ordered In₀.₈₇₅Al₀.₁₂₅Sb (F4̄3m, #216) by r2SCAN+rVV10 → magnetic moment 0.0 μ_B/atom